| crystal | space group | case | theory | remark | result |
|---|---|---|---|---|---|
| ZnCdGe$_4$O$_{10}$ | Amm2, No. 38 | biaxially strained by -1.6% in the (001) plane | DFT (LDA) | doubtful: it relaxed to a cell whose proportions differ from the given one's by over 8% | V/N 10.8 A^3/atom |
| RuZrSr$_2$O$_6$ | I4/m, No. 87 | uniaxially strained by +0.5% along [100] | DFT-PBE | - | cell parameter along the c axis 8.160 angstrom; mass per unit volume 5.793 g/cm³; average nearest-neighbor distance 2.137 angstrom; shortest Zr nearest-neighbour distance 2.080 angstrom; d$_{max}$ from Zr to its first coordination shell 2.089 angstrom; average lateral strain -0.144 % |
| CuPt-ordered GaInSb$_2$ | - | - | LAK | doubtful: it includes the strain energy of another functional's geometry | energy relative to the R$\bar{3}$m phase -377.7 meV/atom |
| SnSi$_{11}$ | P$\bar{4}$m2, No. 115 | biaxially strained by +2% in the (001) plane | DFT-PBEsol | - | softest optical mode frequency at q = 0 (negative if unstable) 65.78 cm-1 |